Calculations on TiCuAl2 (space group P4/mmm, tetragonal) with mBEEF yield a formation energy of -0.40 eV/atom.
With optB88-vdW, we obtain for YInRu2O7 (space group Imma) (remark: not the ground state; doubtful: it includes the strain energy of another functional's geometry) a formation energy of -1.79 eV/atom.
With SevenNet-l3i5+D3(BJ) (machine-learned potential), we obtain for Ca6SO2Br6 (space group P-31m) a formation energy of -2.39 eV/atom.
Calculations on Cd3MnS2Se2 (space group R-3m, rhombohedral) with MACE-MPA-0 (machine-learned potential) yield a formation energy of -0.48 eV/atom.
Calculations on CdGeTeO6 (space group P-31m, trigonal) with r²SCAN yield a formation energy of -1.26 eV/atom.
Calculations on CuCdGe2As4 (space group I-4, tetragonal) with r²SCAN yield a formation energy of -0.07 eV/atom.
Calculations on Sr2AgBi (space group P4/mmm, tetragonal) (P4/mmm starting geometry (form 1)) with r²SCAN yield a formation energy of -0.61 eV/atom.
Calculations on ZnSbP (space group P3m1) with TM yield a formation energy of 0.10 eV/atom.
Calculations on Ti7InN2 (space group Fm-3m, cubic) with PBEsol yield a formation energy of -0.91 eV/atom.
With HSE06, we obtain for Ba2Pt2Pd2Sb3 (space group I-4m2) a formation energy of -0.94 eV/atom.
With PBEsol, we obtain for ordered Cd0.25Zn0.75S (space group P-4m2, tetragonal) a formation energy of -0.77 eV/atom.
Calculations on NaHoO2 (space group R-3m, rhombohedral) with r²SCAN yield a formation energy of -3.14 eV/atom.